ScFeCo2 in R-3m, (11-20) surface by r2SCAN → E_surf 2.3 J m-2
HfAl₂Ge in I4/mmm by r2SCAN+rVV10 → net magnetization 0.0 μB per atom
(110)-oriented C11b tungsten disilicide surface by the study of adsorption in HSE06 (starting from r2SCAN's structures) → E_ads(O) from HSE06 -0.66 eV
Bi₃InO₆ in Cmc2₁ by HSE06 with spin-orbit coupling where it matters, over all directions → electron band mass 0.71 mₑ